Simulation summary

Within r²SCAN, SrAg2ZnIn (Imm2) is found to have a hyperbolic bandwidth of 0.00 eV and an average imaginary part of the interband relative permittivity (800–2500 nm) of 34.
Within r²SCAN, Ni5MnAs (P4/mmm) is found to have a hyperbolic bandwidth of 0.00 eV and an average imaginary part of the interband relative permittivity (800–2500 nm) of 39.
Within r2SCAN+rVV10, Sn2LaSb2 (Cmcm) is found to have a hyperbolic bandwidth of 0.26 eV and an average imaginary part of the interband relative permittivity (800–2500 nm) of 43.
Within r²SCAN, Sc5ZrGa6 (Cmmm) is found to have a hyperbolic bandwidth of 0.00 eV and an average imaginary part of the interband relative permittivity (800–2500 nm) of 30.
Ni4YAs2 (R-3m) was studied in r²SCAN, where its hyperbolic bandwidth equals 0.00 eV and its average imaginary part of the interband relative permittivity (800–2500 nm) equals 35.
Within r²SCAN, Rh6VZr (P4/mmm) is found to have a hyperbolic bandwidth of 0.00 eV and an average imaginary part of the interband relative permittivity (800–2500 nm) of 54.
YPtGa5 (P4/mmm) was studied in r²SCAN, where its hyperbolic bandwidth equals 0.00 eV and its average imaginary part of the interband relative permittivity (800–2500 nm) equals 27.
Within r²SCAN, Au5AgSc6 (Cmmm) is found to have a hyperbolic bandwidth of 0.00 eV and an average imaginary part of the interband relative permittivity (800–2500 nm) of 22.
Within r²SCAN, V5W4Ru (P4/mmm) is found to have a hyperbolic bandwidth of 0.00 eV and an average imaginary part of the interband relative permittivity (800–2500 nm) of 44.
Within r²SCAN, Nb2PtAu (I4/mmm) is found to have a hyperbolic bandwidth of 0.00 eV and an average imaginary part of the interband relative permittivity (800–2500 nm) of 41.
In4CuNi (I4/mcm) was studied in r²SCAN, where its hyperbolic bandwidth equals 0.00 eV and its average imaginary part of the interband relative permittivity (800–2500 nm) equals 40.
Sc2MgAg6 (C2/m) was studied in r²SCAN, where its hyperbolic bandwidth equals 0.00 eV and its average imaginary part of the interband relative permittivity (800–2500 nm) equals 27.
BaAu2Ga3 (C2/m) was studied in r²SCAN, where its hyperbolic bandwidth equals 0.00 eV and its average imaginary part of the interband relative permittivity (800–2500 nm) equals 45.
SrPd2Ga5 (Immm) was studied in r²SCAN, where its hyperbolic bandwidth equals 0.00 eV and its average imaginary part of the interband relative permittivity (800–2500 nm) equals 43.
Within r²SCAN, Al3Pt4ScCa2 (P-4m2) is found to have a hyperbolic bandwidth of 0.00 eV and an average imaginary part of the interband relative permittivity (800–2500 nm) of 43.
Within r²SCAN, Sn2Au3Ca (C2/m) is found to have a hyperbolic bandwidth of 0.00 eV and an average imaginary part of the interband relative permittivity (800–2500 nm) of 39.
RhCuZn3 (Cmcm) was studied in r²SCAN, where its hyperbolic bandwidth equals 0.00 eV and its average imaginary part of the interband relative permittivity (800–2500 nm) equals 46.
CuZrSc (I4mm) was studied in r²SCAN, where its hyperbolic bandwidth equals 0.00 eV and its average imaginary part of the interband relative permittivity (800–2500 nm) equals 40.
Ga3MgCa3 (Cmcm) was studied in r²SCAN, where its hyperbolic bandwidth equals 0.00 eV and its average imaginary part of the interband relative permittivity (800–2500 nm) equals 36.
Within r²SCAN, Zn2AuHf (P4/mmm) is found to have a hyperbolic bandwidth of 0.00 eV and an average imaginary part of the interband relative permittivity (800–2500 nm) of 26.
Within r²SCAN, In9Pt2Ba3 (Immm) is found to have a hyperbolic bandwidth of 0.00 eV and an average imaginary part of the interband relative permittivity (800–2500 nm) of 40.
AlPd2Ca8 (C2/m) was studied in r²SCAN, where its hyperbolic bandwidth equals 0.00 eV and its average imaginary part of the interband relative permittivity (800–2500 nm) equals 35.
SnPt4Sc5 (P4/mmm) was studied in r²SCAN, where its hyperbolic bandwidth equals 0.00 eV and its average imaginary part of the interband relative permittivity (800–2500 nm) equals 34.
YSc4Mg2 (Cmmm) was studied in r²SCAN, where its hyperbolic bandwidth equals 0.00 eV and its average imaginary part of the interband relative permittivity (800–2500 nm) equals 41.
Within r²SCAN, CuPtZr (I4mm) is found to have a hyperbolic bandwidth of 0.00 eV and an average imaginary part of the interband relative permittivity (800–2500 nm) of 10.
Within r²SCAN, Ni2ZnGa4 (R-3m) is found to have a hyperbolic bandwidth of 0.00 eV and an average imaginary part of the interband relative permittivity (800–2500 nm) of 43.
Within r²SCAN, PdY2S (Cmcm) is found to have a hyperbolic bandwidth of 0.00 eV and an average imaginary part of the interband relative permittivity (800–2500 nm) of 21.
Within r²SCAN, Mg5AuZn4 (P4/mmm) is found to have a hyperbolic bandwidth of 0.00 eV and an average imaginary part of the interband relative permittivity (800–2500 nm) of 64.
Y6C2AsSe3 (C2/m) was studied in r²SCAN, where its hyperbolic bandwidth equals 0.00 eV and its average imaginary part of the interband relative permittivity (800–2500 nm) equals 0.75.
Within r²SCAN, In2AgY3 (P4/mmm) is found to have a hyperbolic bandwidth of 0.00 eV and an average imaginary part of the interband relative permittivity (800–2500 nm) of 27.
Sn2Pd4LaCa (P-6m2) was studied in r²SCAN, where its hyperbolic bandwidth equals 0.00 eV and its average imaginary part of the interband relative permittivity (800–2500 nm) equals 12.
Within r²SCAN, Ca3YRh8 (R3m) is found to have a hyperbolic bandwidth of 0.00 eV and an average imaginary part of the interband relative permittivity (800–2500 nm) of 51.